amorphous Ga-Zn-O with Ga:Zn = 1:1, Ga atom (neighbours O at 1.85, 1.92 and 1.96 Å; H at 1.54 Å; nearest metal Ga at 2.91 Å; 1.54 Å from the defect) at interstitial H (charge -1; as H on metal; nearest metals Ga at 1.5 Å, Zn at 2.8 Å, Zn at 2.9 Å, Ga at 3.1 Å and Ga at 3.2 Å) by LAK on r2SCAN geometries (remark: such values missed their lab check; a learned potential made the glass; usually not the lowest form at this charge) -> nuclear quadrupole coupling constant C_Q of ⁷¹Ga -38.4 MHz, EFG asymmetry parameter η 0.36
amorphous Ga-Zn oxide (Ga:Zn = 5:1), Ga atom (bonded to 5 O; 4.00 Å from the defect) at interstitial H (charge +1; as a hydroxyl; nearest metals Ga at 2.4 Å, Ga at 2.4 Å, Ga at 2.8 Å, Ga at 3.0 Å and Ga at 3.1 Å) by r2SCAN (remark: such values missed their lab check; a learned potential made the glass) -> nuclear quadrupole coupling constant C_Q of ⁷¹Ga 6.0 MHz, EFG asymmetry parameter η 0.29
amorphous In-Ga oxide (In:Ga = 1:5), Ga atom (bonded to 5 O; 2.76 Å from the defect) at interstitial H (charge -1; as a hydroxyl; nearest metals Ga at 2.6 Å, Ga at 2.6 Å, Ga at 2.7 Å, Ga at 2.8 Å and Ga at 3.0 Å) by r2SCAN (remark: such values missed their lab check; a learned potential made the glass; metals trap two of the electrons, and in HSE06 such forms are almost never as stable as charge +1; includes a lasting rearrangement of the glass) -> nuclear quadrupole coupling constant C_Q of ⁷¹Ga -16.2 MHz, EFG asymmetry parameter η 0.87
amorphous Ga-Zn oxide (Ga:Zn = 2:1), Ga atom (bonded to 4 O; 3.36 Å from the defect) at an O vacancy holding one H (charge +1; as H on metal; the missing O was bonded to 2 Ga and 1 Zn; nearest metals Ga at 2.1 Å, Zn at 2.4 Å, Ga at 2.5 Å, Ga at 2.6 Å and Zn at 3.2 Å) by LAK on r2SCAN geometries (remark: such values missed their lab check; a learned potential made the glass) -> nuclear quadrupole coupling constant C_Q of ⁷¹Ga -14.2 MHz
amorphous In-Ga oxide (In:Ga = 1:2), Ga atom (bonded to 5 O at 1.81 to 2.03 Å), defect-free, quenched sample 8 by HSE06 on r2SCAN geometries (remark: such values missed their lab check; a learned potential made the glass) -> nuclear quadrupole coupling constant C_Q of ⁷¹Ga -24.9 MHz
a-In–Ga–Zn–O with cation ratio In:Ga:Zn = 1:4:1, Ga atom (bonded to 4 O; 3.60 Å from the defect) at an O vacancy (charge 0; the missing O was bonded to 3 Ga; nearest metals Ga at 1.4 Å, Ga at 1.7 Å, Ga at 2.4 Å, Ga at 3.5 Å and In at 3.6 Å) by HSE06 on r2SCAN geometries (remark: such values missed their lab check; a learned potential made the glass) -> nuclear quadrupole coupling constant C_Q of ⁷¹Ga -18.5 MHz
Ga2O3 with an amorphous structure, Ga atom (bonded to 4 O; 3.93 Å from the defect) at interstitial H (charge -1; as a hydroxyl; nearest metals Ga at 2.5 Å, Ga at 2.6 Å, Ga at 2.9 Å, Ga at 3.2 Å and Ga at 3.2 Å) by LAK on r2SCAN geometries (remark: such values missed their lab check; a learned potential made the glass; it may ionize in a larger cell; metals trap two of the electrons) -> nuclear quadrupole coupling constant C_Q of ⁷¹Ga -17.9 MHz